DFT results

trigonal NaZnVF6 in P-31c by HSE06 → calculated band gap 3.67 eV
hexagonal Pr12Re5C15 in P-62m by r2SCAN → absorptive part of the interband relative permittivity at 0.5 eV 13, absorptive part of the interband relative permittivity at 0.75 eV 12, absorptive part of the interband relative permittivity at 1 eV 9.8, absorptive part of the interband relative permittivity at 1.25 eV 13, absorptive part of the interband relative permittivity at 1.5 eV 16, absorptive part of the interband relative permittivity at 2 eV 14
orthorhombic Ca3Ir2Si3 in Pnma, 193Ir Mössbauer spectrum by r2SCAN → isomer shift (IS) at the Ir site relative to Ir metal 0.70 mm/s
Tm3Ni6Al2 in Im-3m by r2SCAN → Tm 5d contribution to N(E_F) in states per eV per Tm atom 0.55, Ni 3d contribution to N(E_F) in states per eV per Ni atom 0.33, Al 3p contribution to N(E_F) in states per eV per Al atom 0.47
triclinic C10H12N2O2 in P-1 by r²SCAN+rVV10 → ΔE_hull 220 meV atom⁻¹, E_coh 4.80 eV/atom, ρ_calc 1.44 g/cm3
MgHf12In3 in P4/mmm by r2SCAN → mean atoms-in-molecules (AIM) basin volume for Mg 6.1 Å³, mean atoms-in-molecules (AIM) basin volume for Hf 21.6 Å³, mean atoms-in-molecules (AIM) basin volume for In 26.2 Å³
triclinic C10H14Cl2N2O2Pd in P-1 by r²SCAN+rVV10 → effective hole mass at 16 degrees from the direction perpendicular to the a–c plane 14 m_e, effective mass of holes at 18° to the c-axis 26 m_e, m* of holes at 12° from the a-axis 41 m_e
orthorhombic CaLaIrCu in Amm2 by r2SCAN → La 5d orbital occupancy per atom 2.3, occupied La 5d band centre relative to E_F -2.46 eV, La 4f orbital occupancy per atom 0.2, occupied La 4f band centre relative to E_F -1.82 eV, Ir 5d orbital occupancy per atom 8.3, occupied Ir 5d band centre relative to E_F -2.30 eV
cubic Fr2AgScBr6 in Fm-3m by r²SCAN+rVV10 → volume 32.9 Å^3/atom
tetragonal Ag2MgGeSe4 in I-4 by r²SCAN+rVV10 → m_e* 0.15 m_e
tetragonal MoO(AsO4) in P4/n by r²SCAN+U+rVV10 → mean net atomic charge of Mo from Bader analysis 2.69 e, mean net atomic charge of As from Bader analysis 2.91 e, mean net atomic charge of O from Bader analysis -1.12 e
tetragonal AgPtF4 in I4/mcm by r2SCAN → spacing between the uppermost valence band and the next one of like spin 0.00 eV